Calculated properties

Task: estimate the r²SCAN result for germanium at the silicon position in Ta<sub>5</sub>B<sub>2</sub>Si (Fmmm, orthorhombic) (1 in every 4 substituted).
Answer: cell parameter a 8.799 Å, b 8.803 Å, c-axis lattice parameter 11.57 Å, average distance from the impurity site to the 10 nearest atoms 2.717 Å and change in average atomic volume 0.387 %

Q: What does BEEF-vdW give for Sn<sub>5</sub>Ge<sub>8</sub>Si (Cm, monoclinic)?
A: The D(E) averaged from about 0.4 eV below to about 0.4 eV above E<sub>F</sub> is 0.082 states/eV per atom.

Q: What does rVV10 give for TiWP<sub>2</sub> (P-3m1, trigonal)?
A: The D(E) averaged from about 0.4 eV below to about 0.4 eV above E<sub>F</sub> is 0.473 states/eV per atom.

Q: What does SevenNet-0 (machine-learned potential) give for MgY<sub>2</sub>F<sub>8</sub> (C2/m, monoclinic)?
A: The cell volume per atom is 13.4 Å3/atom.

Q: What does PET-OMat-S (machine-learned potential) give for VCr<sub>3</sub>Al<sub>5</sub> (Imm2, orthorhombic)?
A: The cell volume per atom is 14.1 Å3/atom.

Q: What does DFT-LDA give for the (010) MgPb<sub>3</sub>S<sub>3</sub>Se surface (Cm, monoclinic) (8.2 Å thin film)?
A: The ionization potential (IP) is 5.02 eV.

Task: estimate the HSE result for Y5Cu4Ga (P4/mmm) (remark: doubtful: it includes the strain energy of another functional's geometry).
Answer: formation enthalpy -0.34 eV/atom

Task: estimate the rev-vdW-DF2 result for PdNb<sub>2</sub>S<sub>6</sub> (C2/m, monoclinic).
Answer: cell volume per atom 19.1 Å3/atom

Task: estimate the r²SCAN result for the (11-20) CoPt<sub>2</sub>Ni<sub>4</sub> surface (R3m, rhombohedral) (3.9 Å thin film).
Answer: D(E) averaged from about 0.2 eV below to about 0.2 eV above E<sub>F</sub> 0.945 states/eV per atom, spin polarisation in the vicinity of the Fermi level -56.45 % and largest on-site spin moment 2.189 μB

Q: What does HISS+SOC give for the (11-20) MgCdSeTe surface (R3m, rhombohedral) (8.8 Å thin film)?
A: The calculated VBM–CBM gap is 2.88 eV.

Task: estimate the HSE result for Sr<sub>4</sub>SiGeO<sub>8</sub> (Pc, monoclinic).
Answer: avg. distance from Si to its 4 NNs 1.640 Å and avg. distance from Ge to its 4 NNs 1.750 Å

Task: estimate the rVV10 result for sulfur at the iodine position (1-fold site) in tellurium tetraiodide (P-1, triclinic) (1 in every 24 substituted).
Answer: cell parameter a 7.059 Å, b 7.196 Å, c-axis lattice parameter 8.453 Å, avg. dopant–NN distance 2.261 Å and change in average atomic volume -2.150 %

Q: What does GGA-PBEsol give for MnRhTe (F-43m, cubic)?
A: The D(E) averaged from about 0.2 eV below to about 0.2 eV above E<sub>F</sub> is 0.421 states/eV per atom, the ⟨v<sub>F</sub>⟩ is 4.904 10⁵ m/s, the spin polarisation in the vicinity of the Fermi level is 93.91 %, the G<sub>Hill</sub> is 27.92 GPa, the Young's modulus (Voigt–Reuss–Hill average) is 78.08 GPa and the elastic stiffness constant C<sub>11</sub> is 156.1 GPa.

Task: estimate the PET-OMAD-S (machine-learned potential) result for La<sub>2</sub>YBiTe<sub>2</sub> (C2, monoclinic).
Answer: cell volume per atom 32.0 Å3/atom

Task: estimate the PET-OMat-S (machine-learned potential) result for Co<sub>2</sub>Pd<sub>5</sub>AuNi<sub>6</sub> (C2, monoclinic).
Answer: formation enthalpy 0.04 eV/atom

Q: What does r²SCAN give for W<sub>2</sub>Sn<sub>2</sub>S<sub>7</sub>Se (Cm, monoclinic)?
A: The cell parameter a is 12.92 Å, the b is 6.877 Å and the c-axis lattice parameter is 7.580 Å.

Q: What does HSE give for the (001) GdVO<sub>3</sub> surface (Pnma, orthorhombic) (7.9 Å thin film) (remark: not the ground state)?
A: The ionization potential (IP) is 4.24 eV.

Task: estimate the PET-OMAD-S (machine-learned potential) result for ordered Ta<sub>0.75</sub>Nb<sub>1.25</sub>N<sub>3</sub> (Pm, monoclinic).
Answer: G<sub>Hill</sub> 159.8 GPa, Young's modulus (Voigt–Reuss–Hill average) 410.5 GPa, max. Γ phonon freq. (computed cell) 742.1 cm⁻¹, isotropic Poisson ratio (VRH) 0.284, v<sub>L</sub> (polycrystal) 7.304 km/s and shear sound speed (polycrystalline) 4.010 km/s

Q: What does optB86b-vdW give for Y<sub>4</sub>SbBi<sub>3</sub> (P2/c, monoclinic) (remark: doubtful)?
A: The D(E) averaged from about 0.4 eV below to about 0.4 eV above E<sub>F</sub> is 0.153 states/eV per atom.

Task: estimate the r²SCAN result for selenium at the arsenic position in BaGe<sub>2</sub>As<sub>2</sub> (P4<sub>2</sub>mc, tetragonal) (1 in every 16 substituted).
Answer: cell parameter a 7.868 Å, c-axis lattice parameter 8.677 Å, average distance from the impurity site to the 2 nearest atoms 2.506 Å and change in average atomic volume -0.137 %

Q: What does r²SCAN give for a neutral Si vacancy (4-fold site) in SnGe2Si3N8 (Imm2) (28-atom cell) (remark: doubtful: the cell, or its vacuum, may be too small for this result)?
A: The calculated maximum bandgap in the neighbourhood of the Fermi energy is 1.791 eV and the calculated energy of the lowest unoccupied state relative to the highest occupied state is 0.262 eV.

Task: estimate the r²SCAN result for the (100) ordered Sr<sub>0.2</sub>Ca<sub>0.8</sub>S surface (C2/m, monoclinic) (11.6 Å thin film).
Answer: ionization potential (IP) 4.63 eV

Task: estimate the r²SCAN+SOC result for RaCa<sub>2</sub>As<sub>2</sub> (P-3m1, trigonal) (remark: doubtful: it includes the strain energy of another functional's geometry).
Answer: formation enthalpy -1.37 eV/atom

Task: estimate the PBEsol+DMFT result for ScCoNiGe<sub>2</sub> (I-4m2, tetragonal).
Answer: long-time d-shell moment in the paramagnet (maximum over sites) 0.451 μB and maximum short-time (τ = 0) d-shell moment 1.429 μB